Calculated properties

Crystal & Space group & Case & Theory & Result \\
\hline
Ni$_2$GaSb & Cmcm & - & DFT-r2SCAN & atomic volume 15.4 Å³/atom \\
Sc$_{37}$Si$_{30}$S$_7$ & Cmmm & - & DFT-r2SCAN & E$_{form}$ -1.11 eV/atom \\
Na$_{14}$Tl & P4$_2$/mnm & - & DFT-r2SCAN & atomic volume 35.6 Å³/atom \\
Pt$_2$Zn & P2/m & - & DFT-r2SCAN & calculated bandgap energy 0.00 eV \\
Ru$_3$Rh$_2$ZnSi$_4$ & C2/m & - & DFT-r2SCAN & E$_{form}$ -0.61 eV/atom \\
Y$_3$NiPd & R-3 & - & DFT-r2SCAN & atomic volume 23.6 Å³/atom \\
Ti$_3$N$_4$ & P-3m1 & - & DFT-r2SCAN & D$_{calc}$ 4.97 g/cc; E$_{coh}$ per atom 6.24 eV/atom; Fermi-level density of states 0.322 per eV per atom \\
Co$_4$Sc$_3$Cr$_2$V$_3$O$_{16}$ & P2 & (110) surface plane & DFT-r2SCAN & specific surface energy 1.32 J m-2 \\
Sc7O3N4 & R3 & - & DFT-r2SCAN & atomic volume 11.2 Å³/atom \\
CsSr5N10 & P4/mmm & - & DFT-PBEsol & D$_{calc}$ 4.28 g/cc; formation energy ΔE$_{cp}$ relative to the most competing phases 44 meV atom⁻¹; Fermi-level density of states 0.55 per eV per atom \\
Mg$_4$Ir$_7$Ge$_6$ & Im-3m & - & DFT-r2SCAN & shear modulus G 83 GPa; Young's modulus (Y) 216 GPa \\
YHf$_2$ZrN$_4$ & R-3m & (01-18) surface plane & DFT-PBEsol & work function Φ 2.12 eV \\
BaY$_2$AcSbTe$_3$ & P4/mmm & - & r2SCAN+rVV10 & atomic volume 34.8 Å³/atom \\
TaMoC & C2/m & - & DFT-r2SCAN & D$_{calc}$ 12.16 g/cc; formation energy ΔE$_{cp}$ relative to the most competing phases 54 meV atom⁻¹; E$_{coh}$ per atom 7.48 eV/atom; Fermi-level density of states 0.37 per eV per atom \\
Al3W4N8 & P63/mmc & (10-12) surface & DFT-r2SCAN & work function Φ 4.24 eV \\
NaAuIn2S4 & I-42m & - & DFT-PBEsol & E$_{form}$ -0.56 eV/atom \\
Ca$_2$CrRe$_2$O$_{12}$ & C2/c & - & DFT-r2SCAN & weighted surface energy of the Wulff shape 0.29 J m-2; area fraction of the dominant facet family in the Wulff shape 40 %; Wulff shape flatness 1.27; elongation of the equilibrium morphology 1.25; ECS sphericity 0.88; energy of formation of a 5 nm nanocrystal -2.223 eV/atom \\
Al$_8$B$_4$C$_3$ & R-3c & - & DFT-r2SCAN & atomic volume 11.4 Å³/atom \\
NaGaSi2O6 & C2/c & - & DFT-HSE06 & calculated minimum vertical gap between the valence and conduction bands 6.56 eV \\
KLa$_2$InO$_5$ & I4/mcm & - & DFT-r2SCAN & E$_{form}$ -2.74 eV/atom \\
KVF$_6$ & R-3 & - & DFT-r2SCAN & atomic volume 13.9 Å³/atom \\
RhPd$_6$Ag$_7$Zn$_6$ & Cm & - & DFT-r2SCAN & bulk modulus B 138 GPa \\
RaS & Cmcm & - & HSE06+D3 & E$_{form}$ -2.17 eV/atom \\
Ag$_4$HgGe$_2$S$_7$ & Cc & - & DFT-r2SCAN & shear modulus G 14 GPa; Young's modulus (Y) 39 GPa \\